First-principles data

According to r2SCAN on HSE06 geometries, a magnesium-on-silicon substitution in β-SiC (3C polytype, charge -1, spin 1/2, about C3v symmetry, nucleus: Si with 4 C at 1.88 to 1.89 Å, 3.38 Å from the atom with the most spin, mean of 3 alike) has a net spin on the atom (in its Voronoi cell) of -0.002 electrons.